DFT results

formula & space group & case & theory & result \\
\hline
Sc$_5$HfN$_6$ (scandium hafnium nitride) & #12 & - & r2SCAN+SOC & density of states within about 0.4 eV of the Fermi energy 0.122 states/eV per atom \\
germanium dioxide & - & (001)-oriented slab, about 10 Å thick & HISS & electron affinity (EA) 5.04 eV \\
La-Co-Ga compound LaCoGa$_6$ & #123 & Al substitutional on Ga (next to 2 Co and 3 Ga), 1 in 24 & DFT-LDA & density of states within about 0.4 eV of the Fermi energy 0.402 states/eV per atom \\
Sc-Hf-Au compound ScHfAu$_4$ & #123 & (1 1 0) surface plane, 5.0 Å film & r2SCAN+D3(BJ) & density of states within about 0.2 eV of the Fermi energy 0.643 states/eV per atom \\